ordered Mg0.8Zn0.2O in #166 / DFT-PBE (remark: without LO-TO splitting) / highest Γ-point phonon frequency 646 1/cm
ordered InP0.5As0.5 in #156, (0001) biaxial strain, ε_∥ = +3%, ε_⊥ = 0 / DFT-PBEsol (remark: without LO-TO splitting) / highest Γ-point phonon frequency 300 1/cm
CdMgO3Zn in #156, +4.5% [0001] uniaxial strain / DFT-PBE (remark: without LO-TO splitting) / highest Γ-point phonon frequency 538 1/cm
ordered Cd0.75Zn0.25Te in #215 / Stillinger-Weber (force field) (remark: without LO-TO splitting) / highest Γ-point phonon frequency 249 1/cm
Cu2NiPt in #12, under 1.5 GPa / DFT-PBE (remark: without LO-TO splitting) / highest Γ-point phonon frequency 250 1/cm
BaO6PbSn2 in #123 / MACE-MPA-0 (machine-learned potential) (remark: without LO-TO splitting) / highest Γ-point phonon frequency 664 1/cm
InN4Sc2Y in #139, -1.5% [110] uniaxial strain / DFT-PBE (remark: without LO-TO splitting) / highest Γ-point phonon frequency 511 1/cm
AlAs2Ga2Sb in #156 / PET-MAD-S 1.6 (machine-learned potential) (remark: without LO-TO splitting) / highest Γ-point phonon frequency 363 1/cm